Calculations on Mo migration by the vacancy mechanism in IrSi (Pnma) (on Ir's site, paired with a vacancy of Ir, axes b < a < c) with r2SCAN (remark: not checked against measurements; an upper bound; activation energies built on it missed their lab check) yield a migration barrier (along [010]) of 2.81 eV, a upper bound on the migration barrier (within the (100) plane) of 3.23 eV, a upper bound on the migration barrier (in all three dimensions) of 3.28 eV and a top of the highest hop in which the guest moves (above the lowest guest-vacancy pair) of 2.64 eV.

Calculations on an O atom (neighbours Zn at 1.94 Å (which has 3 O), Zn at 2.10 Å (4 O), In at 2.11 Å (5 O), In at 2.12 Å (5 O); 3.13 Å from the defect) at an O vacancy holding one H (charge +1; as H on metal; the missing O was bonded to 3 In and 1 Zn; nearest metals In at 2.1 Å, In at 2.2 Å, Zn at 2.6 Å, In at 2.7 Å and Zn at 2.9 Å) in amorphous In-Ga-Zn-O (In:Ga:Zn = 3:1:1) with r2SCAN (remark: not checked against measurements; a learned potential made the glass; without the cell's charged background, about 0.2 eV higher per unit of positive charge; with the core hole its sign may differ) yield an initial-state O 1s binding-energy shift (relative to its element's mean in the defect-free film) of 0.58 eV and an initial-state O 1s binding-energy shift (relative to the same atom without the defect) of 0.23 eV.

With rev-vdW-DF2, we obtain for the surface reaction Ir(CH₂CHCH₂)(CO)₃_ads → Ir(CH₂CHCH)(CO)₃_ads + H_ads on Ir(211) with 2.2 × 10¹⁴ cm⁻² of preadsorbed CH₂CHCH₂ (surface cell area 1.82 nm²) a C-H distance in the transition state (breaking bond) of 1.52 Å, a magnitude of the transition state's imaginary frequency (rigid slab) of 822 cm-1, a net Bader charge on the adsorbate in the transition state of -0.60 e and a zero-point correction to the forward barrier of -0.11 eV.

With r2SCAN, we obtain for C on As's site next to Ga on As's site in zinc-blende GaAs (F-43m) (charge +1, Cs symmetry, atom: the defect's C, with 4 Ga as neighbours) (remark: the structure may be metastable in r2SCAN; the ground state's spin is unsure) an on-site force constant (stiffest axis, with all other atoms held) of 13.7 eV/Å², an on-site force constant (middle axis, with all other atoms held) of 13.4 eV/Å² and an on-site force constant (softest axis, with all other atoms held) of 12.2 eV/Å².

Calculations on the reaction Si-N + H2 → Si-H + H-N of one molecule with one Si-N bond in amorphous SiCN:H dielectric whose H atomic fraction is 21% (represented by Si₄₆N₃₂C₂₆H₂₈) (min. found across such bonds) with r²SCAN on r²SCAN+rVV10 geometries (remark: the same calculation in r2SCAN+rVV10 missed its lab check on reaction energies; the glass is a bond-switching model; this glass's gap and easiest reactions may be those of defects) yield a reaction energy (from the free gas and the empty glass, negative if favourable) of -0.78 eV.

With r2SCAN, we obtain for an O atom (neighbours Ga at 1.82 Å (which has 4 O), Ga at 1.84 Å (4 O), Zn at 1.97 Å (4 O)) in amorphous In-Ga-Zn-O (In:Ga:Zn = 1:3:6) (melt-quench model no. 6, without defects) (remark: not checked against measurements; a learned potential made the glass) an initial-state O 1s binding-energy shift (relative to its element's mean in the defect-free film) of 0.43 eV.

With HSE06-D3//r²SCAN+rVV10, we obtain for Hf(NEtMe)4 adsorbed on GaN(0001), with NH2 on three in four of the top Ga atoms and NH3 on the rest (molecular adsorption, coverage 0.95 nm⁻²) (remark: not checked against measurements; the slab has an unscreened polarization field) an adsorption energy (negative if bound) of -0.98 eV.

Calculations on the etch step (*Ge)(*Si)(*SiH)GeH + Cl2(g) → (*Ge)(*SiH)GeHCl + *SiCl (Cl2 breaking the Ge-Si back bond) on Si0.5Ge0.5(100)-(2×1), with one H on each dimer atom (at the Ge that starts bonded to H at 1.54, Si at 2.40, Si at 2.46 and Ge at 2.44 Å, whose 2.40 Å bond breaks, 1.22 nm² cell) with HSE06-D3(BJ)//r²SCAN+rVV10 (remark: not checked against measurements; one random arrangement of the alloy) yield a reaction energy (from the separated reactants to the product) of -1.88 eV.

With harmonic transition-state theory on RPBE//rev-vdW-DF2, we obtain for the reaction Sc(Me-amd)Cp2* → Sc(cyclo[CCHCHCHCH])(Me-amd)(Cp)* + H* on Al/Sc-terminated Al3Sc(111) precovered with 6.9 CH3 per nm² (2.03 nm² cell, Me-amd: N,N'-dimethylacetamidinate) (remark: may be too fast, as any rise to the separated fragments isn't counted; the reactant is unbound in this method, so this means little) a log10 of the forward rate constant in s⁻¹ (200 °C) of -16.5, a log10 of the forward rate constant in s⁻¹ (300 °C) of -11.4 and a log10 of the forward rate constant in s⁻¹ (400 °C) of -7.8.

Calculations on W on Hf's site next to a vacancy of Hf in HfZrO4 (Pc) (polar orthorhombic phase, Hf and Zr in alternate (001) planes, charge -3, spin 1/2, about C1 symmetry, nucleus: Zr with 7 O at 1.94 to 2.46 Å, 3.87 Å from the atom with the most spin) with r²SCAN on HSE06 geometries yield a net spin on the atom (in its Voronoi cell) of 0.004 electrons.

With HSE06, we obtain for the C–F complex (C_Al–F_O) in alpha-Al₂O₃ (R3̄c) (charge +1, spin 1/2, about C1 symmetry, nucleus: O with 1 C at 1.39 Å and 3 Al at 1.97 to 2.16 Å, 1.39 Å from the atom with the most spin) a principal ¹⁷O hyperfine value (smallest in size) of 0.06 MHz, a principal ¹⁷O hyperfine value (middle in size) of -2.81 MHz, a principal ¹⁷O hyperfine value (largest in size) of -43.4 MHz and a core-polarization part of the isotropic ¹⁷O hyperfine coupling of 8.44 MHz.

With HISS, we obtain for an Au substitutional on Zr in monoclinic ZrO₂ (net spin moment: 1 μB for charge -4, 0 μB for charge -5) (remark: it has rearranged away from the named sites; one charge is never the lowest (negative U); an unsure charge correction; such values missed their lab check) a relaxation energy (charge -4, from the geometry of charge -5) of 1.25 eV, a Huang Rhys factor (charge -4, from the geometry of charge -5) of 59, an effective phonon energy (charge -4, along the -4/-5 configuration coordinate) of 18 meV, a relaxation energy (charge -5, from the geometry of charge -4) of 1.55 eV, a Huang Rhys factor (charge -5, from the geometry of charge -4) of 61 and an effective phonon energy (charge -5, along the -4/-5 configuration coordinate) of 22 meV.